Simulation summary

r2SCAN+D3(BJ) predicts that C12H16CdN2S8 in #12 has a calculated density of 1.749 g/cm^3, an average nearest-neighbor distance of 1.313 Å, an a of 16.67 Å, a b of 7.871 Å, a c lattice constant of 9.343 Å and a lattice angle β of the conventional cell of 120.3 deg.